1. Ge4P5N3 [R3]: r2SCAN (remark: doubtful: the cell and its end members may not have kept one structure) ΔH_mix relative to GeN2 (Pa-3) and GeP2 (Pa-3) 155.5 meV per atom